First-principles data

At the hybrid DFT (HSE06) level, Mo incorporated on the Al sublattice (Mo(Al)) in corundum (alumina) (charge 0, spin 3/2, about C3 symmetry, nucleus: Al with 6 O at 1.84 to 1.98 Å, 3.53 Å from the atom with the most spin, mean of 3 alike) shows a ²⁷Al CQ of 2.25 MHz, a ηQ of 0.83, an atomic spin population (Voronoi partitioning) of 0.004 electrons, a l = 0 projected spin population in the atom's PAW sphere of 0.001 electrons, a local p-channel spin population (PAW-sphere projection) of 0.001 electrons and a d-projected spin magnetization within the atom's PAW sphere of 0.001 electrons.

At the DD-PBE0 on HSE06 geometries level, the Zn-Ga pair (Zn(Al)–Ga(Al)) in aluminum nitride (AlN) (charge 0, spin 1/2, about Cs symmetry, nucleus: Al with 4 N at 1.89 to 1.90 Å, 2.89 Å from the atom with the most spin) shows a ²⁷Al CQ of 1.42 MHz and an atomic spin population (Voronoi partitioning) of -0.003 electrons.